Simulation summary

Crystal; Space group; Method; d_max from In to its first coordination shell [angstrom]
GaIn₃PAs₃; Pmm2; DFT (PBEsol); 2.639